| formula | symmetry | system | functional | remark | spin polarization near the Fermi level [%] |
|---|---|---|---|---|---|
| RhCoAl2 | P4/mmm, no. 123 | (110) facet, 8.3 Å thick film | PBE | doubtful | -10.27 |